[DFT (r2SCAN)] monoclinic Zr2PtGe (P21/m): C_abs/V of a small sphere in water (400–700 nm) = 15 μm²/μm³, C_abs/V of a small sphere in water (700–1350 nm) = 6.5 μm²/μm³